crystal; symmetry; case; theory; result
BaN3Cl; P2_1/m; -; DFT-PBEsol; median energy of optical transitions 7.829 eV
In3Ga5Se4S4; P1; sulfur-site arsenic (site 2 of 4), 1-in-8 replacement; rVV10; substitutional energy 1.6 eV